According to DD-PBE0, an O vacancy capturing one H in amorphous Sn-Zn-O (Sn:Zn = 1:2) (remark: a learned potential made the glass; not checked against measurements) has a standard deviation over sites of the reaction energy per H of filling the vacancy from H2 gas (charge 0 when empty and +1 when filled, Fermi level at the conduction band minimum) of 0.29 eV and a standard deviation over sites of the reaction energy per H of filling the vacancy from H2 gas (charge +2 when empty and +1 when filled, Fermi level at the conduction band minimum) of 0.44 eV.